NiAg2Al3 in P4/mmm, No. 123, (110) face, thickness t = 8.4 Å by PBE => mean nearest-neighbour (NN) spacing 2.630 Å, geometric slab thickness excluding atomic radii 6.476 Å, minimum interatomic distance 2.417 Å
YSc4N5 in C2/m, No. 12, (100) face, thickness t = 4.7 Å by PBE => mean nearest-neighbour (NN) spacing 2.035 Å, geometric slab thickness excluding atomic radii 3.270 Å, minimum interatomic distance 1.992 Å
InN (indium nitride), slab cut parallel to the (110) plane, ca. 8 Å thick, outermost indium exchanged for yttrium by PBEsol => mean nearest-neighbour (NN) spacing 2.257 Å, vertical height h between the lowest and highest atoms 6.550 Å, substituent–host NN distance in the slab 2.238 Å
WTiO4 in I-4m2, (100) surface, 7.9 Å film by PBE => mean nearest-neighbour (NN) spacing 1.898 Å, geometric slab thickness excluding atomic radii 6.875 Å, minimum interatomic distance 1.780 Å
MgPb in Pmma, (100) surface, 16.0 Å film by PBEsol => mean nearest-neighbour (NN) spacing 3.181 Å, geometric slab thickness excluding atomic radii 13.31 Å, minimum interatomic distance 3.179 Å
cubic nickel oxide, (001) face, thickness t = 6.3 Å by PBE (remark: not the ground state) => mean nearest-neighbour (NN) spacing 2.075 Å, geometric slab thickness excluding atomic radii 4.230 Å, minimum interatomic distance 2.042 Å
YSc2Al2N5 in C2/m, No. 12, (100) face, thickness t = 9.2 Å by PBE => mean nearest-neighbour (NN) spacing 1.996 Å, geometric slab thickness excluding atomic radii 7.928 Å, minimum interatomic distance 1.826 Å
α-tin monoxide, nanosheet, thickness of 4 layers by PBE+D3(BJ) => mean nearest-neighbour (NN) spacing 2.245 Å, vertical height h between the lowest and highest atoms 16.72 Å, avg. interlayer spacing 4.789 Å
chalcopyrite silver gallium sulfide, (110) face, thickness t = 4.1 Å by PBE => mean nearest-neighbour (NN) spacing 2.302 Å, geometric slab thickness excluding atomic radii 3.144 Å, minimum interatomic distance 2.248 Å
Hf3S4 in C2/m, No. 12, (001) face, thickness t = 11.2 Å by PBEsol => mean nearest-neighbour (NN) spacing 2.515 Å, geometric slab thickness excluding atomic radii 8.854 Å, minimum interatomic distance 2.458 Å
chalcopyrite zinc tin phosphide in I-42d, No. 122, (110) face, thickness t = 6.0 Å by PBEsol => mean nearest-neighbour (NN) spacing 2.378 Å, geometric slab thickness excluding atomic radii 4.419 Å, minimum interatomic distance 2.319 Å
naquite (iron monosilicide), (001) face, thickness t = 8.8 Å by r2SCAN (remark: doubtful) => mean nearest-neighbour (NN) spacing 2.277 Å, geometric slab thickness excluding atomic radii 7.372 Å, minimum interatomic distance 2.254 Å
ZrO2 (zirconia) in P42/nmc, No. 137, (100) face, thickness t = 14.3 Å by PBEsol => mean nearest-neighbour (NN) spacing 2.039 Å, geometric slab thickness excluding atomic radii 13.12 Å, minimum interatomic distance 1.999 Å
CrAu3 in Pm-3m, No. 221, (111) face, thickness t = 7.0 Å by PBEsol => mean nearest-neighbour (NN) spacing 2.830 Å, geometric slab thickness excluding atomic radii 4.710 Å, minimum interatomic distance 2.825 Å
Re3Ni in P63/mmc, (0001) surface, 6.6 Å film by PBE => mean nearest-neighbour (NN) spacing 2.626 Å, geometric slab thickness excluding atomic radii 4.267 Å, minimum interatomic distance 2.615 Å
sinoite (disilicon dinitride oxide), (010) face, thickness t = 5.5 Å by PBEsol => mean nearest-neighbour (NN) spacing 1.634 Å, geometric slab thickness excluding atomic radii 4.231 Å, minimum interatomic distance 1.611 Å
TaMoCN in P-6m2, No. 187, (11-20) face, thickness t = 9.0 Å by PBEsol => mean nearest-neighbour (NN) spacing 2.054 Å, geometric slab thickness excluding atomic radii 7.803 Å, minimum interatomic distance 2.006 Å
MgCd2Te3 in Imm2, No. 44, (010) face, thickness t = 6.9 Å by PBEsol => mean nearest-neighbour (NN) spacing 2.765 Å, geometric slab thickness excluding atomic radii 4.919 Å, minimum interatomic distance 2.753 Å
MnVBi2 in P-3m1, No. 164, (11-20) face, thickness t = 8.4 Å by PBE => mean nearest-neighbour (NN) spacing 2.781 Å, geometric slab thickness excluding atomic radii 6.753 Å, minimum interatomic distance 2.736 Å
BP, (110) film, about 10 Å thick, with As for the outermost P by PBEsol => mean nearest-neighbour (NN) spacing 1.935 Å, vertical height h between the lowest and highest atoms 8.612 Å, substituent–host NN distance in the slab 1.995 Å
InSb (indium antimonide), slab cut parallel to the (100) plane, ca. 8 Å thick, outermost antimony exchanged for arsenic by PBEsol => mean nearest-neighbour (NN) spacing 2.927 Å, vertical height h between the lowest and highest atoms 5.360 Å, substituent–host NN distance in the slab 2.838 Å
Cu2TlSe2 in I4/mmm, No. 139, (100) face, thickness t = 7.6 Å by PBEsol => mean nearest-neighbour (NN) spacing 2.519 Å, geometric slab thickness excluding atomic radii 6.154 Å, minimum interatomic distance 2.296 Å
ordered InSe0.5S0.5 in C2/m, No. 12, nanosheet, thickness of 2 layers by PBE+D3(BJ) => mean nearest-neighbour (NN) spacing 2.598 Å, vertical height h between the lowest and highest atoms 7.995 Å, avg. interlayer spacing 4.543 Å
V2N (divanadium nitride) in I41/amd, No. 141, (110) face, thickness t = 7.0 Å by PBEsol => mean nearest-neighbour (NN) spacing 1.900 Å, geometric slab thickness excluding atomic radii 5.709 Å, minimum interatomic distance 1.817 Å
RuSe2 in Pa-3, (001) surface, 11.9 Å film by PBEsol => mean nearest-neighbour (NN) spacing 2.405 Å, geometric slab thickness excluding atomic radii 10.25 Å, minimum interatomic distance 2.331 Å
TiTaGe2 in Amm2, No. 38, (010) face, thickness t = 4.5 Å by PBE => mean nearest-neighbour (NN) spacing 2.616 Å, geometric slab thickness excluding atomic radii 2.827 Å, minimum interatomic distance 2.520 Å
Mg2AsI in R3m, No. 160, (11-20) face, thickness t = 8.8 Å by PBE => mean nearest-neighbour (NN) spacing 2.609 Å, geometric slab thickness excluding atomic radii 7.435 Å, minimum interatomic distance 2.469 Å
WC-type niobium nitride in P-6m2, No. 187, (11-20) face, thickness t = 8.8 Å by PBEsol => mean nearest-neighbour (NN) spacing 2.141 Å, geometric slab thickness excluding atomic radii 7.151 Å, minimum interatomic distance 2.043 Å
TiTaN2 in P-3m1, No. 164, (10-10) face, thickness t = 10.2 Å by PBE => mean nearest-neighbour (NN) spacing 2.125 Å, geometric slab thickness excluding atomic radii 8.857 Å, minimum interatomic distance 2.015 Å
CdMnTe2 in P3m1, No. 156, (11-20) face, thickness t = 6.8 Å by PBEsol (remark: not the ground state) => mean nearest-neighbour (NN) spacing 2.686 Å, geometric slab thickness excluding atomic radii 4.961 Å, minimum interatomic distance 2.638 Å
Heusler TiCo2Sn in Fm-3m, No. 225, (110) face, thickness t = 8.5 Å by PBEsol => mean nearest-neighbour (NN) spacing 2.446 Å, geometric slab thickness excluding atomic radii 6.865 Å, minimum interatomic distance 2.354 Å
GaScO3 in C2/m, (100) surface, 12.7 Å film by PBE => mean nearest-neighbour (NN) spacing 1.904 Å, geometric slab thickness excluding atomic radii 10.51 Å, minimum interatomic distance 1.843 Å